Calculations on an O vacancy with added 2 H near the interface of amorphous Al2O3 on β-Ga2O3(-201) (1.1 Å into the β-Ga2O3 from interface 1) with r²SCAN (remark: one site in one model; shallow levels aren't counted; the passivant doesn't stay bonded at the defect; includes a wider rearrangement of the stack) yield a stable charge with the Fermi level at the VBM of β-Ga2O3 of 4 e and a stable charge with the Fermi level at the CBM of β-Ga2O3 of 2 e.